Calculated properties

r²SCAN predicts that Ir2PdZn4 (space group I4/mmm) has an optical dielectric constant (real part, 633 nm) of -2.7 and an imaginary relative permittivity (2nk) at 633 nm of 16. r²SCAN gives C20H26N4 (space group #2) a r2SCAN band gap before spin-orbit correction of 4.11 eV. r²SCAN predicts that FeNi12Ga3 (space group P4/mmm) has a Ga 4p PDOS per atom integrated over occupied states of 2.5 and a centroid of the occupied Ga 4p PDOS (EF = 0) of -4.37 eV. r²SCAN gives L12 Ni3Cu a Js of 0.47 T and a P(EF) of -62 %.